Calculated properties

At the DFT (r2SCAN) level, an In atom (with a share of the trapped electrons; neighbours O at 2.09, 2.38, 2.38, 2.39 and 2.48 Å; nearest metal Zn at 2.75 Å; 2.98 Å from the defect) at interstitial H (charge -1; as a hydroxyl; nearest metals Zn at 2.4 Å, Zn at 2.5 Å, Zn at 2.8 Å, Zn at 2.8 Å and Zn at 2.8 Å) in amorphous In-Zn oxide (In:Zn = 1:1) (remark: such values missed their lab check, which had only other elements; a learned potential made the glass; it may ionize in a larger cell; metals trap two of the electrons, and in HSE06 such forms are almost never as stable as charge +1) shows a ¹¹⁵In quadrupole coupling C_Q (eQV_zz/h) of -353 MHz and a quadrupolar asymmetry of 0.04. According to rev-vdW-DF2, the reaction AlCpI* → Al(Cp)* + I* on Al-terminated D023-ZrAl3(110) (remark: this method missed its lab check) has an E_TS − E_IS, with the adsorbed reactant as initial state of 0.01 eV. According to r2SCAN ΔSCF on r2SCAN+rVV10 geometries, a C atom (in C3H9OSi; bonded to 3 H and C) of the adsorbed product of the step O-H* + SiHMe(OEt)2 → O-SiHMe(OEt)* + EtOH on amorphous SiO2 with 4.1 OH per nm² (coverage 0.69 per nm²) (remark: not checked against measurements; one small patch, and a learned potential made the glass; the surface is metastable, as it has a lower form; the product may have lower forms) has a core-level C 1s binding-energy shift (relative to C bonded to 3 H and C in gaseous SiHMe(OEt)2) of -0.17 eV, an initial-state part of the C 1s shift (relative to C bonded to 3 H and C in gaseous SiHMe(OEt)2) of 0.54 eV and a final-state (screening) part of the C 1s shift (relative to C bonded to 3 H and C in gaseous SiHMe(OEt)2) of -0.71 eV. At the LAK on r2SCAN geometries level, an In atom (bonded to 6 O; 3.77 Å from the defect) (the lower in coupling of 2 such) at an O vacancy holding two H (charge 0; as two H on metals; the missing O was bonded to 2 In and 1 Zn; nearest metals Zn at 2.0 Å, In at 2.2 Å, In at 2.5 Å, Zn at 2.7 Å and In at 3.5 Å) in amorphous InZnO_x (In/Zn = 5/1) (remark: such values missed their lab check, which had only other elements; a learned potential made the glass; includes a lasting rearrangement of the glass) shows a ¹¹⁵In quadrupole coupling C_Q (eQV_zz/h) of -238 MHz. At the rev-vdW-DF2 level, adsorbed Zn atom on Zn-precovered Ru(0001), precoverage 15.7 × 10¹⁴ cm⁻² (cell cross-section 1.59 nm^2) shows a q_Bader(ads) of 0.06 e, a change in work function due to adsorption of -0.20 eV and an upper end of the adsorbate's harmonic vibrational spectrum of 105 1/cm. At the DFT (PBEsol) level, Cu3Sn [Pmmn, orthorhombic] (D0a, cell axes b < c < a, (001) plane sheared toward [010], stress-free in all other components) (remark: the same calculation in r2SCAN missed its lab check) shows an ideal shear strength (ISS) taken as the first peak in true stress of 5.59 GPa. According to optB86b-vdW on r2SCAN geometries, Mn migration by the vacancy mechanism in MoSi2 [I4/mmm] (on Mo's site, paired with a vacancy of Mo) (remark: not checked against measurements; may not be converged with the cell's size) has an impurity–vacancy binding energy (positive if attractive) of 0.13 eV. At the r2SCAN ΔSCF on r2SCAN+rVV10 geometries level, a C atom (in CH3; bonded to 3 H, and to Al of the surface) of reacted InMe3 (split into C2H6In (on Al and F) and CH3 (on Al)) on F-covered AlN(0001) (3 F per 4 topmost Al) (coverage = 1.00/nm2) (remark: its lab check passed, but had no case like this; the slab has an unscreened polarization field; the slab's own field lowers the top's lines by roughly 0.55 eV against the substrate's; other products may be lower) shows a C 1s core ionization energy (relative to the vacuum level of the surface with no adsorbate, calibrated using one experimental peak) of 288.58 eV. At the hybrid DFT (HSE06) level, the N(O)-Mg(Zr) associate in monoclinic zirconia [P21/c, monoclinic] (charge +2, spin 1/2, on the O site with 3 Zr at a mean 2.09 Å, about C1 symmetry, nucleus: Zr with 7 O at 2.05 to 2.29 Å, 3.09 Å from the atom with the most spin) (remark: the isotropic part lacks core polarization) shows a b(⁹¹Zr) (axial hf coupling, A∥ = a + 2b) of -3.03 MHz. At the transition-state theory on r2SCAN+rVV10 level, the reaction Si-O + H2S → Si-SH + H-O of one molecule with one Si-O bond in phosphosilicate glass (PSG) with P:Si = 1:8 (Si32P4O74 model) (single site chosen for a low-energy product: bond length 1.63 Å, Si under attack with 4 O neighbors, departing O with 2 Si neighbors and a bond angle of 137°) (remark: not checked against measurements; the glass is a bond-switching model; may be several orders of magnitude too high; no tunnelling or back reaction) shows a log10 of the rate constant in s⁻¹ from the pre-reaction complex at 25 °C of -42.8 and a log₁₀ k_eff (effective rate per bond in s⁻¹, equilibrium with 1 bar gas, 25 °C) of -42.9. At the ωB97M-V/C-PCM//B3LYP-D4 level, the oxidation of the Si–Ge bond in the SiGe cluster model SiF3-Ge(SiH3)3 by HO2⁻ in water (3 more waters included explicitly, 1 mol dm⁻³ etchant, oxidation proceeds stepwise) (remark: this method missed its lab check; no saddle was found, so a constrained structure stands in for it) shows a ΔG of TS1 for Si-O bond formation at 25 °C with respect to the separate reactants of 20.5 kJ/mol. At the TASK level, V_O with added H near the a-Al2O3/a-SiO2 interface (0.5 Å from interface 1 on the amorphous SiO2 side) (remark: one site in one model; includes a wider rearrangement of the stack; an unsure charge correction; the same calculation in HSE06 missed its lab check) shows a +1/-1 CTL referenced to the VBM of amorphous Al2O3 of 3.83 eV. At the PBEsol ΔSCF on r2SCAN+rVV10 geometries level, a C atom (in a molecule with no bond to the surface; bonded to 2 H and 2 C; one of 2 alike) of intact adsorbed 3-hexyne on amorphous HfO2 surface at a coverage of 6.7 OH per nm² (coverage = 0.84/nm2) (remark: not checked against measurements; one small patch, and a learned potential made the glass) shows a core-level C 1s binding-energy shift (relative to C bonded to 2 H and 2 C in gaseous hexyne) of -1.21 eV. At the DFT (r2SCAN) level, the Sr(Mg) defect in rutile magnesium fluoride [P42/mnm, tetragonal] shows a nearest-neighbour Sr–F distance, charge state 0 of 2.27 Å and a Sr off-site displacement, q = 0 of 0.02 Å. According to r2SCAN+rVV10, Ga/W(100) (single adatom) (remark: the slab's magnetism may be an artefact) has an adatom–surface-atom exchange energy of 1.220 eV. According to r2SCAN with HSE06 band edges, the Cd(Ga) defect in Ga7AlAs8 [F-43m, cubic] (site 24g of an ordered alloy, 4 As neighbours, ⟨d⟩ = 2.46 Å) (remark: this method missed its lab check) has a highest stable charge q of 0.00 e and a lowest charge state that is stable of -1 e. According to r2SCAN with a full core hole, an O atom (neighbours Zn at 1.89 Å (which has 4 O), Zn at 1.92 Å (4 O), Zn at 2.00 Å (4 O), Zn at 2.13 Å (3 O); 3.31 Å from the defect) at an O vacancy (charge 0; the missing O was bonded to 1 Ga and 2 Zn; nearest metals Zn at 1.6 Å, Zn at 1.6 Å, Ga at 1.6 Å, Zn at 3.3 Å and Zn at 3.4 Å) in amorphous GaZnO_x (Ga/Zn = 1/2) (spectrum broadened by 1 eV, photon energies calibrated using the experimental ZnO peak) (remark: such values missed their lab check; a learned potential made the glass) has an O K-edge absorption onset at a cross section of 0.25 Mb of 531.96 eV, an absorption-weighted mean photon energy ⟨E⟩ at the O K edge from 528 to 548 eV of 538.74 eV, an E_peak (O K-edge XAS, peak 1 of 3) of 535.2 eV, an O K-edge XAS peak position (peak 2 of 3) of 540.4 eV and an O K-edge photoabsorption peak location (no. 3 of 3) of 546.3 eV. According to r2SCAN + a Boltzmann size-effect model, CaAg2 [Imma] ((011) top surface, current along [100], single crystal with fully diffuse surfaces) (remark: not checked against measurements; its bulk resistivity comes from a calculation that missed its lab check) has a resistivity at 295 K for a film thickness of 5 nm of 13.9 uOhm cm, a resistivity at 295 K for a film thickness of 10 nm of 10.1 uOhm cm and a resistivity at 295 K for a film thickness of 20 nm of 7.95 uOhm cm. At the DFT (LDA) level, B4 Al0.75Sc0.25N with 2.08% As occupancy of the anion site (no applied stress, one quasirandom Al36Sc12N47As supercell, single-domain homogeneous reversal by way of the h-BN-type structure) (remark: not checked against measurements) shows a barrier height for polarization switching of 121.0 meV per formula unit, an energy difference between the reversed and initial states at fixed dopant positions of 14.9 meV per formula unit and a half of the polarisation reversal 2P_s along the c-axis of 113.0 μC/cm². According to HSE06 on r2SCAN geometries, a Zn atom (neighbours O at 1.96, 2.07, 2.14 and 2.16 Å; H at 1.82 Å; nearest metal Zn at 2.96 Å; 1.82 Å from the defect) at two interstitial H from a split H2 (charge 0; as one H on metal and a hydroxyl; the metals nearest to either H are Zn at 1.8 Å, In at 2.0 Å, Zn at 2.5 Å, In at 2.6 Å and In at 2.6 Å) in amorphous InZnO_x (In/Zn = 2/1) (remark: such values missed their lab check; a learned potential made the glass; the sign means little, as η is near 1) has a ⁶⁷Zn quadrupolar coupling constant C_Q of -20.8 MHz and a quadrupolar asymmetry of 1. According to DD-RSH-CAM, interstitial Au in zinc-blende GaSb [F-43m] (remark: an unsure finite-size correction; a lower state may be missing; a charge may not be stable; unreliable, as a larger cell changes the relaxation energy greatly; this method missed its lab check on levels) has a reorganisation energy λ for hole capture by a centre of charge 0 of 0.27 eV and an avg. phonon energy (h⁺ capture at q = 0) of 11 meV. According to DFT (r2SCAN), Ge DB with Ge_2O backbonding near the HfO2/Ge(001) interface (0.4 Å into the Ge from interface 2, the lower (001) face of Ge against HfO2, total charge 0, reaction: among the atoms of Ge• + HF, a step that breaks Ge-O, O-Hf, O-Hf, O-Hf, Hf-O, Hf-O, Hf-O, O-Hf, O-Hf, O-Hf, O-H and Hf-F and forms Ge-F and Ge-H) (remark: one path at one site in one model; the start was held apart, and is no minimum; may include a change elsewhere in the stack; the path dips below its start; not checked against measurements) has an E_IS relative to neutral DB + HF(g) of -0.80 eV. At the binary-encounter-Bethe (BEB) theory on G0W0 levels//ωB97X-D3(BJ) level, gaseous AsPhCl2 (name: dichloro(phenyl)arsine) (remark: this method missed its lab check) shows a peak value of the total electron ionisation cross-section Q_ion of 24.4 Å². According to DFT (r2SCAN), a Ga atom (bonded to 4 O at 1.83 to 1.91 Å) (the higher in coupling of 2 such) in amorphous mixed oxide of indium, gallium and zinc in the atomic proportions 1:1:2 (pristine structure from quench run 8) (remark: such values missed their lab check; a learned potential made the glass) has a ⁷¹Ga quadrupole coupling C_Q (eQV_zz/h) of -7.7 MHz and a quadrupolar asymmetry of 0.88. According to r2SCAN+rVV10, the reaction SnH3* + H* → SnH2* + H2(g) (elimination from an adsorbed fragment; the group's H leaves with the other site's H) at the two atoms of one dimer (Si-SnH3 and Si-H) on otherwise H-covered Si(001)-2×1 (2.36 nm² cell) (remark: its k-points omit Γ, so the gap may be too wide; the path's product lies well above the lowest) has a calculated thin-slab band gap including surface states after the reaction and removal of any gaseous product of 1.23 eV. At the DFT (r2SCAN) level, an O atom (bonded to 1 In and 3 Zn; 2.62 Å from the defect) at an O vacancy holding one H (charge +1; as H on metal; the missing O was bonded to 4 Zn; nearest metals Zn at 1.8 Å, Zn at 1.8 Å, Zn at 2.0 Å, Zn at 2.4 Å and Zn at 3.1 Å) in amorphous InZnO_x (In/Zn = 1/2) (remark: such values missed their lab check; a learned potential made the glass) shows a C_Q(¹⁷O) of -3.27 MHz and a quadrupolar asymmetry of 0.89. According to LAK on r2SCAN geometries, a Zn atom (neighbours O at 1.91, 1.94, 1.97 and 2.47 Å; nearest metal Ga at 2.80 Å; 2.73 Å from the defect) at an O vacancy (charge +2; the missing O was bonded to 2 Ga and 1 Zn; nearest metals Ga at 2.0 Å, Ga at 2.4 Å, Zn at 2.7 Å, Ga at 3.5 Å and Ga at 3.7 Å) in amorphous GaZnO_x (Ga/Zn = 1/1) (remark: such values missed their lab check; a learned potential made the glass) has a ⁶⁷Zn quadrupolar coupling constant C_Q of 39.3 MHz and a quadrupolar asymmetry of 0.45. According to r2SCAN+rVV10, a parallel bilayer of CdI2-type ZnCl2 on HfS2 sliding from AbC AbC to AbC BcA stacking (anion positions in capital letters, lowest plane first, strained to remove the lattice mismatch) (remark: not checked against measurements) has a lattice constant of 3.589 Å, a biaxial strain ε applied to the HfS2 layer of -1.05 %, a biaxial strain of the CdI2-type ZnCl2 layer of 1.77 %, a shift in the vacuum electrostatic potential step, Δ(V_above − V_below) of -29.5 mV, a switchable 2D polarization (half the absolute change in out-of-plane dipole moment per unit area) of 0.131 pC/m and an AbC AbC-stacked interlayer binding energy of 14.45 meV/Å². According to r2SCAN+rVV10, In single adatom on wurtzite-structure ZnO (10-10), no adsorbates has a shortest distance to an O atom at the transition state of the lowest-barrier hop of 2.23 Å, a vertical distance above the clean surface's outermost atom at the saddle of the minimum-barrier hop of 1.83 Å, a Bader charge at the transition state of the lowest-barrier hop of 0.55 e and an adatom local spin magnetic moment, magnitude, by Hirshfeld analysis at the saddle of the minimum-barrier hop of 0.32 Bohr magnetons. According to DFT (r2SCAN), interstitial W in HfZrO4 [P-1] (an ordered alloy) (remark: the spin is unsure; a lower state may be missing) has an unpaired electron number in the q = -2 state of 0.0. At the DFT (r2SCAN) level, vacancy-mediated migration of In in molybdenum phosphide [P-6m2, hexagonal] (substitutional on the Mo site, paired with V_Mo) (remark: not checked against measurements; a structure wasn't relaxed in its final electronic state; a saddle isn't fully relaxed; activation energies built on it missed their lab check) shows a barrier to migration parallel to the (001) plane of 3.92 eV, an upper bound on the migration barrier for three-dimensional diffusion of 4.89 eV and a peak energy of the highest impurity–vacancy exchange step, measured from the most strongly bound impurity–vacancy pair of 0.56 eV. According to ωB97M-V//ωB97X-D3(BJ), the reactant complex of the gas-phase protolysis Sc(OH)Cl2 + H2O → Sc(OH)2Cl + HCl (singlet) (remark: not checked against measurements) has a relative enthalpy at 298 K (vs. separated reactants) of -111.3 kJ/mol.